DFT results

reaction of adsorbed Ru(CH3)F4 with adsorbed H to form adsorbed RuF4 and adsorbed CH4 on the Al-terminated (100) facet of RuAl
functional: rev-vdW-DF2
remark: this method puts whole depositions too far uphill
reaction energy (each species adsorbed separately): -0.31 eV